DFT results

hybrid DFT (HSE06) predicts that silicon-site bismuth (14-fold site) in Ti2NbSi6 (C222, No. 21) (site fraction 1/24) has a density of states within about 0.4 eV of the Fermi level of 0.239 states/eV per atom.

DFT-PBEsol gives a neutral Pd-on-Ca antisite in CaPdO3 (Cmcm) (30-atom cell, from the pure elements) a formation energy of 7.0 eV.

PET-OMat-S (machine-learned potential) gives Zn2Sn2PAs3 (P1) a volume of 26 Å³/atom.

DFT-PBEsol predicts that a neutral interstitial hydrogen atom in tetragonal germanium(IV) sulfide (I-42d, No. 122) (30 atoms per supercell) has a net spin moment of the cell of 1 μB and a largest spin moment on one atom of 0.096 μB.

DFT (r2SCAN) gives Sr3Ga8 (P-1) a lattice constant a of 4.351 Å, a lattice constant b of 4.620 Å and a lattice constant c of 13.19 Å.

MACE-MPA-0 (machine-learned potential) predicts that Y2Pt2Sn (P4/mbm, No. 127) has a shear modulus (Hill average) of 36.72 GPa, a Young's modulus (Hill average) of 97.79 GPa, an elastic constant C11 of 134.2 GPa, an elastic constant C12 of 85.13 GPa, an elastic constant C13 of 77.70 GPa and an elastic constant C33 of 123.2 GPa.

DFT (LDA) predicts that Fe11Si (Cmmm, No. 65) has a net magnetic moment of 1.8 μB/atom.

DFT (r2SCAN) gives V8N (P42/mnm) an elastic constant C33 of 345.3 GPa, an elastic constant C44 of 53.37 GPa, a Poisson's ratio (Hill average) of 0.357, a longitudinal speed of sound in a polycrystal of 6.980 km/s, a transverse speed of sound in a polycrystal of 3.293 km/s and an elastic Debye temperature of 476.9 K.

DFT-PBEsol predicts that gadolinium-site lanthanum in GdV2O4 (I41/amd, No. 141) (site fraction 1/4) (remark: not the ground state) has a lattice constant a of 6.770 Å, a lattice constant c of 6.856 Å, a mean distance from the doped site to its 4 nearest neighbours of 2.296 Å and a change in volume per atom of 2.196 %.

hybrid DFT (HSE06) predicts that Sc substituting for Ge in β-MoGe2 (I4/mmm) (1 in 18) has a density of states within about 0.4 eV of the Fermi level of 0.224 states/eV per atom.

DFT-PBEsol predicts that palladium-site cobalt (site 2 of 4) in Pd9AgSn2 (P4/mmm, No. 123) (site fraction 1/18) has a substitution energy of 1.1 eV.

DFT-PBEsol predicts that a neutral Cl vacancy (4-fold site) in Sr4OCl6 (P63mc) (44-atom cell) has a net spin moment of the cell of 1 μB and a largest spin moment on one atom of 0.024 μB.

DFT-PBEsol gives Co6Pd2FeNi (Amm2, No. 38) a formation energy of 0.1 eV/atom.

TM predicts that Ga substituting for Zn (site 1 of 2) in Sn3ZnO4 (Amm2) (1 in 4) (remark: doubtful: the run may have ended in a false, metastable or unconverged electronic or spin state) has a net spin moment of the cell of 0.029 μB and a largest spin moment on one atom of 0.008 μB.

BEEF-vdW predicts that Sr2Zr3O8 (C2/m, No. 12) has a hole mass (harmonic mean over directions) of 2.351 m_e.

hybrid DFT (HSE06) gives YCd7Se8 (Fmm2, No. 42) (dopants on nearby sites) (remark: doubtful: it includes the strain energy of another functional's geometry) an interaction energy of the pair (negative for attraction) of 0.906 eV.

DFT-PBEsol gives the (101) surface of HfO2 (P42/nmc) (5.8 Å film) an ionization energy of 6.6 eV.

DFT (LDA) predicts that BaSr3Sb2O (I4mm, No. 107) has a volume of 30 Å³/atom.

BLYP+D3(BJ) gives Rb2MgZnAu2Te4 (C222, No. 21) a mean electron effective mass of 0.23 m_e.

DFT (LDA) gives P substituting for Se in 2H-NbSe2 (P63/mmc) (1 in 16) (remark: doubtful: it includes the strain energy of another functional's geometry) a substitution energy of 1.2 eV.

PET-OMAD-S+D3(BJ) (machine-learned potential) gives a freestanding sheet of ZnPSeS2 (C2/m, No. 12) (1L) a formation energy of -0.3 eV/atom.

DFT (r2SCAN) gives chlorine-site sulfur in Ag2ClBr (I-42d, No. 122) (site fraction 1/8) (remark: doubtful) a net spin moment of the cell of 1.002 μB and a largest spin moment on one atom of 0.250 μB.

HSEsol gives Pt4Ni5(100) surface (I4/mmm, No. 139) (15.6 Å thick layer) (remark: doubtful: the cells may be in different spin or electronic states, so their differences needn't come from the stated change) a net magnetic moment of 0.7 μB/atom.

HSE12s predicts that ThCr2Si2-type SrCo2Si2 has a density of states within about 0.4 eV of the Fermi level of 0.231 states/eV per atom.